{"formula": "tetragonal CuAu2VTe4", "sg": "No. 111", "case": "temperature: 300", "xc": "Boltzmann equation in PET-MAD, on a structure that the potential relaxed and DFT didn't", "wave-like tunneling fraction of κ_L at room temperature from the Boltzmann transport equation with a machine learning potential [%]": 1.40, "MLIP-BTE ratio of four-phonon to total scattering for heat-conducting modes at room temperature [%]": 18.8, "MLIP-BTE mean free path Λ_50 at 50% thermal conductivity accumulation at room temperature [nm]": 168.3, "lattice thermal conductivity along the a axis at room temperature from the Boltzmann transport equation with a machine learning interatomic potential [W m⁻¹ K⁻¹]": 2.61, "κ_L along b at room temperature (BTE, MLIP) [W m⁻¹ K⁻¹]": 2.61, "c-axis lattice thermal conductivity at room temperature from the Boltzmann transport equation with a machine-learned potential [W m⁻¹ K⁻¹]": 2.90}
{"formula": "hexagonal ordered NbSe0.2S0.8", "sg": "No. 187", "xc": "GGA-PBEsol", "ΔH_f [eV per atom]": -1.00}
{"formula": "trigonal InGaTeO6", "sg": "No. 150", "xc": "HSE06", "ΔH_f [eV per atom]": -1.47}
{"formula": "AlZr6N8", "sg": "P3m1", "xc": "r²SCAN", "net magnetization [Bohr magnetons per atom]": 0.00}